DFT results

Compound, System, Theory, Remark, Result
Ru substituting for Ni at the coincidence interface of NiAl(110) with Ru(0001), "solute coverage 1 atom per 0.93 nm², 8:15 coincidence cell, 30° rotation, Ru strained -0.2% and -2.2%", GGA-PBEsol, "the same calculation in r2SCAN missed its lab check; an idealized interface, with no sites tried inside the Ru; the conductor would break within itself first", "change in ideal work of separation per segregant atom, Rice-Wang thermodynamic model, segregant on the NiAl fracture surface (negative if embrittling) 0.16 eV"
Y at the coincidence interface between Cu(111) and bcc Ta(110), "solute coverage 1 atom per 0.78 nm², 14:10 coincidence cell, 10.2° rotation, Ta strained 3.1% and -2.7%", GGA-PBEsol, "the same calculation in r2SCAN missed its lab check; an idealized interface, with no sites tried inside the Ta; the conductor would break within itself first", "change in Griffith work of interfacial separation per solute atom (Rice-Wang, negative if embrittling), solute on the tantalum fracture surface -0.50 eV"
W substituting for Ru at the RuAl(110)/Ta-terminated WC-type TaN(0001) coincidence interface, "1.51 nm² of interface per solute atom, surface cell ratio 6:10, relative rotation 24.7°, residual TaN strain 1.6% / -0.5%", r²SCAN, "this method missed its lab check; an idealized interface, with no sites tried inside the TaN; the host has moments that may be an artifact; the conductor would break within itself first", "change in ideal work of separation per segregant atom, Rice-Wang thermodynamic model, segregant on the RuAl fracture surface (negative if embrittling) -1.01 eV; change in interfacial work of separation ΔW_sep per area, solute on the RuAl side after fracture -0.11 J/m^2"
Ti substituting for Ni at the coincidence interface of NiAl(110) with two sheets of graphene, "one solute atom per 1.04 nm², matched at 9:20 surface cells, rotated by 30°, graphene strained by 0.8% and -1.2%", rev-vdW-DF2, "the same calculation in r2SCAN missed its lab check; an idealized interface, with no sites tried inside the graphene", "change in work of separation per solute atom (Rice-Wang model, solute left on the graphene surface, negative for embrittlement) 4.08 eV"
Nb at the coincidence interface of Mo(110) with β-Si3N4(0001), "one solute atom per 1.05 nm², matched at 15:2 surface cells, rotated by 19.5°, Si3N4 strained by 3.6% and 1.5%", GGA-PBEsol, "the same calculation in r2SCAN missed its lab check; an idealized interface, with no sites tried inside the Si3N4; the fracture surfaces are metastable; the parted face has a broken bond, near which the guest sits; includes a transfer of charge that parted faces wouldn't have", "change in ideal work of separation per segregant atom, Rice-Wang thermodynamic model, segregant on the Si3N4 fracture surface (negative if embrittling) -0.32 eV"
Sn at the coincidence heterointerface of Rh(111) on Si-terminated 3C-SiC(111), "0.75 nm² of interface per solute atom, surface cell ratio 4:3, relative rotation 30°, residual SiC strain 0.7% / 0.7%", GGA-PBEsol, "the same calculation in r2SCAN missed its lab check; an idealized interface, with no sites tried inside the SiC; the conductor would break within itself first; includes a transfer of charge that parted faces wouldn't have", "change in ideal work of separation per segregant atom, Rice-Wang thermodynamic model, segregant on the SiC fracture surface (negative if embrittling) -0.91 eV"
Zr at the Σ13 (431)[-111] STGB in fcc Cu, solute coverage of one atom per 0.98 nm², r²SCAN, only its sign was checked against measurements, "Rice-Wang ΔW_sep per solute, most favorable free-surface site on either side of the fracture (< 0 embrittling) 0.89 eV; ΔW_sep (solute at its lowest-energy fracture-surface site) 0.15 J/m^2"
In substituting for Al at the Σ5 (310)[001] symmetric tilt grain boundary in θ-CuAl2, solute coverage of one atom per 0.91 nm², GGA-PBEsol, not checked against measurements, "Rice-Wang ΔW_sep per solute, most favorable free-surface site on either side of the fracture (< 0 embrittling) -0.58 eV"
In at the Σ17 (530)[001] symmetric tilt grain boundary in bcc Mo, one solute atom per 0.87 nm², RPBE, only its sign in r2SCAN was checked against measurements, "Rice-Wang ΔW_sep per solute, most favorable free-surface site on either side of the fracture (< 0 embrittling) -1.99 eV"
Ti impurity at the Σ5 (210)[001] symmetric tilt grain boundary in face-centered cubic Al, solute coverage of one atom per 0.89 nm², r²SCAN, only its sign was checked against measurements; may depend on the cell's size, "Rice-Wang ΔW_sep per solute, most favorable free-surface site on either side of the fracture (< 0 embrittling) 0.25 eV; ΔW_sep (solute at its lowest-energy fracture-surface site) 0.04 J/m^2"
interstitial N at the Σ3 (112)[1-10] symmetric tilt grain boundary in L12 Al3Sc, one solute atom per 1.64 nm², GGA-PBEsol, not checked against measurements; on the faces it's nearly two separate defects; may depend strongly on the coverage; the cut leaves faces that lie above the crystal's plain ones, "Rice-Wang ΔW_sep per solute, most favorable free-surface site on either side of the fracture (< 0 embrittling) -0.24 eV"
F in an interstitial site of the Σ3 (111)[1-10] symmetrical tilt boundary in CsCl-structured RuAl, solute coverage of one atom per 0.62 nm², RPBE, not checked against measurements; the fracture surfaces are metastable; the host has moments that may be an artifact, "Rice-Wang embrittlement energy per solute atom, signed negative for embrittlers and positive for cohesion enhancers, solute not redistributed after cleavage -2.82 eV"